[GGA-PBEsol] VNbO₄ [I-4m2, no. 119], (100) surface, 7.7 Å thick layer: surface energy per unit area = 0.77 J m-2
[GGA-PBEsol] Re2C [P63/mmc], (10-10) surface, 7.4 Å film (remark: doubtful: it includes the strain energy of another functional's geometry): surface energy per unit area = 4.14 J m-2
[PET-OMAD-S (machine-learned potential)] wurtzite HgSe [P63mc], (10-10) surface, 15.1 Å film: surface energy per unit area = 0.16 J m-2
[GGA-PBEsol] α-NaS, (10-10) surface, 4.4 Å thick layer: surface energy per unit area = 0.43 J m-2
[MACE-MPA-0 (machine-learned potential)] ordered Mg₀.₅Zn₀.₅Se [R-3m, no. 166], (10-10) surface, 7.7 Å thick layer: surface energy per unit area = 0.50 J m-2
[LDA] AlCu [P4/mmm], (110) surface, 11.8 Å film (remark: doubtful: it includes the strain energy of another functional's geometry): surface energy per unit area = 1.37 J m-2
[GGA-PBE] B1 PbSe, (001) surface, 9.2 Å thick layer: surface energy per unit area = 0.24 J m-2
[PET-OMat-S (machine-learned potential)] InAlN2 [Pna21], (100) surface, 5.7 Å film: surface energy per unit area = 1.46 J m-2
[PBE+D3(BJ)] AlN [Fm-3m, no. 225], (110) surface, 4.3 Å thick layer: surface energy per unit area = 4.08 J m-2
[PET-OMat-S (machine-learned potential)] Ga₂AsBi [R3m, no. 160], (11-20) surface, 8.5 Å thick layer: surface energy per unit area = 0.31 J m-2
[GGA-PBE] RuPdGe₂ [P2₁, no. 4], (100) surface, 4.8 Å thick layer (remark: doubtful: it includes the strain energy of another functional's geometry): surface energy per unit area = 0.82 J m-2
[PET-OMAD-S+D3(BJ) (machine-learned potential)] ilmenite-type MgSnO₃ [R-3, no. 148], (0001) surface, 14.1 Å thick layer: surface energy per unit area = 1.37 J m-2
[MEAM (force field)] L10 FePd, (110) surface, 9.4 Å thick layer: surface energy per unit area = 2.06 J m-2
[PET-OMat-S (machine-learned potential)] FeNiTe₂ [P-3m1, no. 164], (11-20) surface, 3.9 Å thick layer: surface energy per unit area = 0.14 J m-2
[GGA-PBE] NaH [Fm-3m], (001) surface, 21.5 Å film (remark: doubtful: it includes the strain energy of another functional's geometry): surface energy per unit area = 0.19 J m-2
[GGA-PBE] MnNbP2 [P-3m1], (10-10) surface, 11.5 Å film: surface energy per unit area = 1.39 J m-2